DFT results

Within PET-MAD-S 1.6 (machine-learned potential), tetragonal Ta2Ru3In [P4/mmm] (remark: without LO-TO splitting) is found to have a maximum zone-center phonon frequency (no LO-TO splitting) of 206 cm^-1.